Calculated properties

Compound  Symmetry  Functional  Remark  Formation energy [eV per atom]
TlGaTeSe  Ama2  GGA-PBE  doubtful: it includes the strain energy of another functional's geometry  -0.4
Cr2OSe  P-4m2  r²SCAN  not the ground state; doubtful: it includes the strain energy of another functional's geometry  -0.9